| compound | space group | system | functional | remark | result |
|---|---|---|---|---|---|
| Hf2Zr2TiN5 | R-3m | - | WC | - | formation energy -2.2 eV per atom |
| MnFeGaAs | P21 | +1.5% biaxial strain in the (010) plane | DFT (r2SCAN) | - | magnetic moment 1.1 μB per atom |
| GeSb2STe3 | - | sheet, +1.5% uniaxial strain in its plane, at right angles to a shortest lattice vector | DFT (PBE) | doubtful | electron affinity χ 4.6 eV |
| rutile TiO2 | P42/mnm | -1.2% biaxial strain in the (001) plane | PET-OMat-S (machine-learned potential) | - | strain-induced change in total energy 3.240 meV/atom; half-trace of the in-plane stress tensor (compression negative) -4.085 GPa |